Simulation summary

Na₇Ca₂Pd (P4/nmm), (111) slab / r²SCAN / surface energy γ: 0.3 J m⁻²
Al₃SiCN₃ (P3m1), (101̄0) slab / r²SCAN (remark: may be polar) / surface energy γ: 2.6 J m⁻²